DFT results

With HSE06, we obtain for the V2CaBaO7(101) surface (Pnma, #62) (terminated by a half layer of O over O, VO, O, BaVO2, a half layer of O and O, from the bulk band edges) an IP of 9.23 eV. With HSE06, we obtain for the hexagonal InFeO3(10-10) surface (terminated by FeO2 over In2O2, from the bulk band edges) an IP of 6.50 eV. Calculations on the Au2SrSiSe4(001) surface (I222, #23) (terminated by 2 Se over SrAu2Si, from the bulk band edges) with HSE06 yield an IP of 5.61 eV. Calculations on the Ge5Te4Se(11-1) surface (C2/m, #12) (terminated by a half layer of Ge over Te, Ge and Se, from the bulk band edges) with HSE06 yield an IP of 4.37 eV. With HSE06, we obtain for the (100) surface of AgCu2TaS4 (P-42m) (ending in half a plane of Cu over 2 S, from the bulk band edges) an IP of 5.27 eV. With HSE06, we obtain for the AgAsS(010) surface (Pnma, #62) (terminated by AgAsS over AgAsS, from the bulk band edges) an IP of 5.29 eV. With HSE06, we obtain for the NiMg2Na2H6(110) surface (Pnma, #62) (terminated by NaH over NaMg2H2, from the bulk band edges) an IP of 3.46 eV. With r²SCAN, we obtain for the Na3OCl(210) surface (Pm-3m, #221) (terminated by a half layer of NaCl over Na2O, from the bulk band edges) an IP of 4.34 eV. With r2SCAN+rVV10, we obtain for the SnSrS2(100) surface (P2_1/c, #14) (terminated by S over Sn and S, from the bulk band edges) an IP of 5.62 eV. Calculations on the MoTaO4(100) surface (I4_1md, #109) (terminated by O over TaMoO2, from the bulk band edges) with r2SCAN+U yield an IP of 5.29 eV. With r²SCAN, we obtain for the (110) surface of YAlO3 (Pnma) (ending in O over half a plane of O and Y, from the bulk band edges) an IP of 7.00 eV. Calculations on the V2MnAg2SrO8(001) surface (C2/c, #15) (terminated by a half layer of SrO2 over V, O, AgO, O, Mn, O, AgO, O, V, SrO2 and V, from the bulk band edges) with HSE06 yield an IP of 5.22 eV. Calculations on the GaCd2AgSe4(110) surface (I-42m, #121) (terminated by AgGaSe2 over Se, from the bulk band edges) with r2SCAN+rVV10 yield an IP of 5.79 eV. Calculations on the NiK2O2(001) surface (I4/mmm, #139) (terminated by K over O, from the bulk band edges) with r2SCAN+U yield an IP of 3.74 eV. Calculations on the (512) surface of Ba3SrCa2Te6 (C2/m) (ending in BaCaTe2 (out of Ba3SrCa2Te6) over Ba3SrCa2Te6, from the bulk band edges) with r2SCAN+rVV10 yield an IP of 4.55 eV. Calculations on the MnZnSi2O6(100) surface (C2/c, #15) (terminated by O over O, Si, a half layer of O and ZnMn, from the bulk band edges) with HSE06 yield an IP of 7.92 eV.